formula, symmetry, theory, result
Ba2SrSb2, P4/mbm, r2SCAN+rVV10, Sr NQCC (absolute value) 112 MHz; highest ν_NQR(Sr) 18.7 MHz; Vzz at the Sb nucleus -10.6 ×10²¹ V/m²; Sb quadrupolar asymmetry parameter ηQ 0.16; Sb NQCC (absolute value) 139 MHz; highest ν_NQR(Sb) 41.3 MHz
BiIrS, P2_1/c, r2SCAN, S NQCC (absolute value) 4.79 MHz; highest ν_NQR(S) 2.45 MHz
BaSrSi4, Pnma, r2SCAN, Sr NQCC (absolute value) 14.9 MHz; highest ν_NQR(Sr) 2.44 MHz
CuBr2·4H2O, P2_1/c, r2SCAN+U+rVV10, Br NQCC (absolute value) 172 MHz; highest ν_NQR(Br) 90.5 MHz